## Au2ZnSnS3Se (space group P1)
PET-MAD-S 1.6 (machine-learned potential) results
mean atomic volume: 23.6 Å³/atom